PBEsol predicts that MgAl2Se4 [I-42m] has an elastic constant C33 of 47.97 GPa, an elastic constant C44 of 20.17 GPa, a Poisson's ratio (Hill average) of 0.298, a longitudinal speed of sound in a polycrystal of 4.068 km/s, a transverse speed of sound in a polycrystal of 2.180 km/s and an elastic Debye temperature of 248.8 K.

PBEsol+SOC predicts that Nb2CrMn [Fm-3m] (on the lattice of Nb2CrRu) has a density of states within about 0.2 eV of the Fermi level of 0.829 states/eV per atom, a largest spin moment on one atom of 0.131 μB and a largest orbital moment on one atom, in size of 0.002 μB.

PBEsol predicts that W2Ta2C3 [C2/m] has a bulk modulus of 315 GPa.

rev-vdW-DF2 gives CaAg4P2 [Cmmm] (under an applied pressure of 5 GPa) a theoretical band gap of 0.00 eV.

r2SCAN predicts that MoZr2TiN4 [Cmmm] has a theoretical band gap of 0.00 eV.

HSE06 predicts that Nb2TaRh [P4/mmm] (remark: without LO-TO splitting) has a highest zone-center phonon of 224 cm⁻¹.

SOGGA predicts that CuIn2AsSe2 [I-4m2] has a lowest optical phonon at the zone centre (negative if imaginary) of 43.69 cm⁻¹.

HSE06+D3 gives SiCl4 [I-42m] a lowest optical phonon at the zone centre (negative if imaginary) of 42.69 cm⁻¹.

PBEsol predicts that LuInN2 [I4_1/amd] (remark: doubtful) has a mean electronic relative permittivity of 9.511, a mean lattice thermal conductivity at 300 K of 10.92 W/(m K), a lattice thermal conductivity across the c axis at 300 K of 10.46 W/(m K), a lattice thermal conductivity along the c axis at 300 K of 11.85 W/(m K), a mean lattice thermal conductivity at 300 K with a single isotope of each element of 10.93 W/(m K) and a long-wavelength refractive index (mean over directions) of 3.084.

LDA (VWN) predicts that ordered Si0.5Ge0.5 [P-6m2] (under biaxial strain of +0.5% in the (0001) plane) has a theoretical smallest direct gap of 0.356 eV.

r2SCAN gives Sc2SbTe [P4/mmm] a density of states within about 0.2 eV of the Fermi level of 0.501 states/eV per atom, a mean Fermi velocity of 5.341 10⁵ m/s, a shear modulus (Hill average) of 41.31 GPa, a Young's modulus (Hill average) of 103.4 GPa, an elastic constant C11 of 119.2 GPa and an elastic constant C12 of 65.53 GPa.

HSE06 predicts that Ti3MoSi2 [Fmm2] (uniaxial strain ∥ [010]: +2%) has a lowest optical phonon at the zone centre (negative if imaginary) of 166.9 cm⁻¹.

PBEsol predicts that ordered MgZn0.5Cd0.5PtO4 [Imm2] (+1% axial strain along [010] at fixed cross-section) (remark: doubtful) has a mean electronic relative permittivity of 5.412 and a long-wavelength refractive index (mean over directions) of 2.326.

PBEsol predicts that ScPb2TaO6 [Amm2] has a hole mass (harmonic mean over directions) of 0.568 m_e, a shear modulus (Hill average) of 52.92 GPa, a Young's modulus (Hill average) of 138.3 GPa, a Poisson's ratio (Hill average) of 0.307 and a longitudinal speed of sound in a polycrystal of 4.599 km/s.

r2SCAN gives CaIn3 [Fm-3m] a volume of 26.8 Å³ per atom.

SCAN0 predicts that MgSb4O8 [P-1] (constrained to the MgBi4O8 lattice) has a theoretical band gap of 3.24 eV.

MACE-MPA-0 (machine-learned potential) predicts that Bi3O4Br [P4/mmm] has a formation energy of -1.39 eV per atom.

TM predicts that Zr6PtPd [Pm-3] has a density of states within about 0.2 eV of the Fermi level of 1.177 states/eV per atom.

PET-OMat-S (machine-learned potential) predicts that CaPdRhP2 [I-4m2] has a formation energy of -0.88 eV per atom.

r2SCAN gives Cd5HgS4Se2 [P3m1] a lowest optical phonon at the zone centre (negative if imaginary) of 20.22 cm⁻¹, a mean lattice thermal conductivity at 300 K of 2.836 W/(m K), a lattice thermal conductivity across the c axis at 300 K of 3.276 W/(m K) and a mean lattice thermal conductivity at 300 K with a single isotope of each element of 2.890 W/(m K).

HSE06 gives Rb2YBiS4 [P2/m] (under an applied pressure of 4 GPa) a theoretical band gap of 2.79 eV.

PET-OMat-S (machine-learned potential) predicts that Ta2NbN3 [P-62c] has a transverse speed of sound in a polycrystal of 3.850 km/s and an elastic Debye temperature of 562.0 K.

r2SCAN predicts that Na2AgAsSe4 [I-4] has a density of 4.260 g/cm³, a mean distance to the nearest neighbour of 2.554 Å, a lattice constant a of 7.460 Å, a lattice constant c of 7.630 Å and a mean distance from the Se site to its first shell of neighbours of 2.340 Å.

PET-OMat-S (machine-learned potential) gives Ca3VO4 [Cmmm] (remark: not the ground state) a bulk modulus of 113 GPa.

PBEsol gives CaHfO3 [R-3] a shear modulus (Hill average) of 63.30 GPa, a Young's modulus (Hill average) of 165.2 GPa, an energy relative to the Imma structure of 8.17 meV/atom, a Poisson's ratio (Hill average) of 0.304 and a longitudinal speed of sound in a polycrystal of 5.813 km/s.

PBEsol predicts that Rb2LiAlCl6 [Fm-3m] (remark: without LO-TO splitting) has a highest zone-center phonon of 351 cm⁻¹.

BLYP gives ordered Sc0.5In0.5N [R-3m] a hole mass (harmonic mean over directions) of 0.440 m_e.

HISS predicts that beta-molybdenum monoboride has a theoretical band gap of 0.00 eV. Experiment gives it a band gap of 0 eV (β, metallic, no gap).

HSE12s+SOC gives CaPt3Cu2 [P6/mmm] (remark: doubtful) a density of states within about 0.2 eV of the Fermi level of 0.274 states/eV per atom.

r2SCAN gives ordered LaAl0.5In0.5O3 [P2_1/c] a volume of 12.5 Å³ per atom.

PBEsol gives Mg5PdAl [P4/mmm] (remark: without LO-TO splitting) a highest zone-center phonon of 282 cm⁻¹.

r²SCAN+SOC gives Cd4S2SeTe [Amm2] a formation energy of -0.71 eV per atom.